First-principles data

When one F atom on free-standing monolayer 1H-MoS2 with O in place of one S of the upper face is calculated with rev-vdW-DF2 on r²SCAN+rVV10 geometries (remark: r2SCAN+rVV10 missed the one such barrier measured; partly strain, at r2SCAN+rVV10's lattice constant), the saddle-point energy for passage through the sheet relative to the isolated atom is 1.31 eV and the energy relative to ½ F2 (at the transition state for passing through) is 2.49 eV.

We ran r²SCAN+rVV10 on a C atom (in C2H5O; bonded to 2 H, O and C) of reacted EtOH (split into C2H5O (on Si) and H (on N)) on bare β-Si3N4(0001) (coverage 0.67 per nm²) (remark: the surface is metastable, as it has a lower form; other products may be lower) and found that its bond length d(C-H) is 1.09 Å, its bond length d(C-O) is 1.43 Å, its length of the C–C bond is 1.51 Å and its Δz above the uppermost heavy atom of the adsorbate-free surface is 2.0 Å.

We ran HSE06 on r²SCAN geometries on an In atom (bonded to 6 O; 3.52 Å from the defect) at interstitial H (charge -1; as H on metal; nearest metals Ga at 1.7 Å, Zn at 1.7 Å, Zn at 2.8 Å, Ga at 3.1 Å and Zn at 3.2 Å) in InGaZnO₄ (amorphous) (remark: such values missed their lab check, which had only other elements; a learned potential made the glass; usually not the lowest form at this charge) and found that its ¹¹⁵In NQCC (C_Q) is -223 MHz.

We ran B2GP-PLYP-D3(BJ)//ωB97X-D3(BJ) on the gas-phase dissociative electron attachment e⁻ + CuH(vtms) → Cu(vtms) + H⁻ (vtms: vinyltrimethylsilane) (remark: not checked against measurements) and found that its thermochemical threshold at 0 K is 3.05 eV.

We ran HSE06 (partly with r²SCAN force constants) + T-matrix and Boltzmann transport on a substitutional W impurity at the Si site in 3C-SiC (space group F-43m, cubic) (charge +2, no free-carrier scattering, 1e20 defects/cm³) (remark: the same calculation in r2SCAN missed its lab check on dopants that give free carriers; the defect's scattering is probably a little low; from a small supercell, whose images affect the defect strongly) and found that its phonon thermal conductivity at 200 K is 190 W/m·K, its phonon thermal conductivity at 400 K is 136 W/m·K and its phonon thermal conductivity at 600 K is 106 W/m·K.

When a Cl atom (bonded to Ga; one of 3 alike) of intact adsorbed GaCl3 on (2×1)-reconstructed Si(100) surface with each dimer atom capped by one H (coverage 0.85 per nm²) is calculated with HSE06 ΔSCF on r²SCAN+rVV10 geometries (remark: its lab check passed, but had no case like this; at best metastable, as a reacted form is lower), the Cl 2p3/2 core-electron binding energy (CEBE) from the adsorbate-free substrate's vacuum level on a scale anchored to one measured line is 203.79 eV.

When an isolated neutral F–Y atom pair (lowest electronic state found, spin-unrestricted) is calculated with scalar-relativistic MP2 (remark: unlike r2SCAN's), the number of spin-up minus spin-down electrons with the atoms 0.3 Å apart is 2, the number of spin-up minus spin-down electrons with the atoms 0.35 Å apart is 2, the number of spin-up minus spin-down electrons with the atoms 0.4 Å apart is 2, the number of spin-up minus spin-down electrons with the atoms 0.45 Å apart is 2, the number of spin-up minus spin-down electrons with the atoms 0.5 Å apart is 2 and the number of spin-up minus spin-down electrons with the atoms 0.6 Å apart is 2.

We ran r²SCAN+rVV10//rev-vdW-DF2 on Ru(cyclo-CCHCHCHCH)* → Ru* + cyclo-CCHCHCHCH* on Ru(0001) (remark: this method puts whole depositions too far uphill) and found that its ΔE of reaction with adsorbates at infinite separation is 0.51 eV.

We ran rev-vdW-DF2 on SiHBr₃(a) → SiHBr₂(a) + Br(a) on the Mo(110) facet (remark: not checked against measurements) and found that its ΔE of reaction with adsorbates at infinite separation is -2.63 eV.

When He migration by the interstitial mechanism in CuAl2 (space group I4/mcm) (at the highest saddle for diffusion along [001], He next to 4 Al and 4 Cu) is calculated with r2SCAN meta-GGA, the d_min(He-Al) is 2.33 Å, the d_min(He-Cu) is 2.99 Å, the distance between the He atom and the closest Al site of the perfect lattice is 1.81 Å and the He hop length is 2.40 Å.

When one lithium atom on a free-standing graphene sheet with a double-vacancy defect is calculated with RPBE on r²SCAN+rVV10 geometries (remark: not checked against measurements), the penetration barrier through the sheet from the landing site is 1.51 eV.

We ran HSE06 on r²SCAN geometries on a Ga atom (neighbours O at 1.89, 1.90 and 1.93 Å; nearest metal Ga at 2.88 Å; 1.68 Å from the defect) with the most spin in its sphere at an O vacancy (charge +1; the missing O was bonded to 2 Ga and 1 Zn; nearest metals Ga at 1.7 Å, Zn at 2.0 Å, Ga at 2.6 Å, Zn at 3.4 Å and Ga at 3.5 Å) in In-Ga-Zn oxide (amorphous, 1:2:1 metal atomic ratio) (remark: a learned potential made the glass; this form is never the stable one in HSE06) and found that its site-projected s spin magnetisation (PAW sphere) is 0.179 electrons, its p contribution to the atom's net spin in its projector augmented-wave (PAW) sphere is 0.134 electrons and its l = 2 spin population in the atom's PAW augmentation sphere is 0.003 electrons.